Simulation summary

Crystal; Space group; System; Functional; Remark; Result
As2PbZn; No. 122; -; DFT-PBEsol; without LO-TO splitting; highest optical phonon frequency at Γ 236 cm⁻¹
Ni2CuGa; P4/mmm; -; DFT-PBEsol; -; "DOS within ~0.2 eV of EF 0.310 states/eV per atom; Voigt–Reuss–Hill shear modulus 84.44 GPa; isotropic Young's modulus in the Voigt–Reuss–Hill (VRH) scheme 221.0 GPa; stiffness matrix element C11 277.7 GPa; stiffness matrix element C12 130.8 GPa; stiffness matrix element C13 167.2 GPa"
BaCu2P2; P4/nmm; -; DFT-PBEsol; -; "stiffness matrix element C33 128.9 GPa; stiffness matrix element C44 76.80 GPa; Poisson's ratio (Voigt–Reuss–Hill average) 0.258; polycrystalline longitudinal sound velocity 5.034 km/s; S-wave velocity of the polycrystalline material 2.877 km/s; Debye temperature from elastic wave velocities 367.0 K"
CsAlH2; Cmcm; -; evGW0@r2SCAN; -; calculated Eg (direct) 2.059 eV
CHf2N; No. 59; -; MS0; doubtful: it includes the strain energy of another functional's geometry; E_f -1.44 eV/atom
HgS3Zn2; No. 160; -; DFT-r2SCAN; -; directional harmonic mean hole mass ⟨1/mh*⟩⁻¹ 0.415 m_0
Ba2Lu2AgAuSe2Te4; Amm2; -; PET-OMAD-S (machine-learned potential); -; lowest Γ-point phonon frequency excluding acoustic modes (imaginary reported as negative) 21.98 cm⁻¹
TiMo2; Fd-3m; -; DFT-PBEsol; -; "DOS within ~0.4 eV of EF 0.683 states/eV per atom; Voigt–Reuss–Hill shear modulus 67.14 GPa; isotropic Young's modulus in the Voigt–Reuss–Hill (VRH) scheme 181.9 GPa; stiffness matrix element C11 280.5 GPa; stiffness matrix element C12 172.4 GPa; stiffness matrix element C44 77.60 GPa"
Sn13C; I-4m2; -; DFT-HSE06; -; DOS within ~0.4 eV of EF 0.146 states/eV per atom
Ti4Co7Ni; P2/m; at 10 GPa; HSE03; -; DOS within ~0.4 eV of EF 0.937 states/eV per atom
L10 PtZn; -; -; DFT-r2SCAN; without LO-TO splitting; highest optical phonon frequency at Γ 194 cm⁻¹
AgCuSr2; No. 160; -; DFT-PBEsol; -; "stiffness matrix element C33 26.90 GPa; stiffness matrix element C44 7.22 GPa; intraband plasma frequency ωp (isotropic average) 3.883 eV; intraband plasma frequency ωp (E ∥ ab) 3.877 eV; directionally averaged resistivity–mean free path product 19.82 10⁻¹⁶ Ω m²; product of resistivity and electron mean free path in the ab plane 19.78 10⁻¹⁶ Ω m²"
CuPtZr4; No. 65; -; MACE-MPA-0 (machine-learned potential); -; "Voigt–Reuss–Hill shear modulus 54.57 GPa; isotropic Young's modulus in the Voigt–Reuss–Hill (VRH) scheme 145.3 GPa; Poisson's ratio (Voigt–Reuss–Hill average) 0.331; polycrystalline longitudinal sound velocity 4.977 km/s; S-wave velocity of the polycrystalline material 2.499 km/s; Debye temperature from elastic wave velocities 308.7 K"
Cs2Na2SeTe; P4mm; -; DFT-PBEsol; -; "lowest Γ-point phonon frequency excluding acoustic modes (imaginary reported as negative) 44.05 cm⁻¹; mean electronic dielectric constant ε∞ 4.378; isotropically averaged refractive index n(λ → ∞) 2.092; birefringence Δn (ne − no) -0.021"
InGaAl2Sb2As2; Cm; +1.2% uniaxial strain along [010]; DFT-r2SCAN; -; volume 27.4 A^3/atom
AlInZn; No. 129; -; PET-OMAD-S (machine-learned potential); -; volume 19.0 A^3/atom